formula, symmetry, method, result
CoMn₃Ni₁₂, P4/mmm, r²SCAN, distance between the nearest cobalt and nickel atoms 2.45 angstrom; Ni–Ni nearest-neighbor distance 2.45 angstrom; distance between the nearest manganese and nickel atoms 2.50 angstrom
O₉Se₃Y₂, P1̄, r²SCAN, distance between the nearest selenium and oxygen atoms 1.66 angstrom; distance between the nearest yttrium and oxygen atoms 2.19 angstrom
B₄Ru₄Sm, I4₁/acd, r²SCAN, B–B nearest-neighbor distance 1.81 angstrom; distance between the nearest ruthenium and boron atoms 2.13 angstrom; distance between the nearest samarium and ruthenium atoms 2.93 angstrom
SrLa7Mn8O24, Pm-3m, r²SCAN+U, distance between the nearest manganese and oxygen atoms 1.95 angstrom; distance between the nearest lanthanum and oxygen atoms 2.70 angstrom; distance between the nearest strontium and oxygen atoms 2.81 angstrom
MgS₃Y₂, P3̄m1, r²SCAN, distance between the nearest magnesium and sulfur atoms 2.64 angstrom; distance between the nearest yttrium and sulfur atoms 2.68 angstrom
Mn₃Nb₂V, P6₃/mmc, r²SCAN, Mn–Mn nearest-neighbor distance 2.44 angstrom; distance between the nearest vanadium and manganese atoms 2.49 angstrom; distance between the nearest niobium and manganese atoms 2.90 angstrom
Ag₃Cu, P4/nmm, r²SCAN, Cu–Cu nearest-neighbor distance 2.46 angstrom; distance between the nearest copper and silver atoms 2.69 angstrom; Ag–Ag nearest-neighbor distance 2.87 angstrom
Cl₆Cu₂LiPd, P1, r²SCAN, distance between the nearest copper and chlorine atoms 2.26 angstrom; distance between the nearest palladium and chlorine atoms 2.30 angstrom; distance between the nearest lithium and chlorine atoms 2.47 angstrom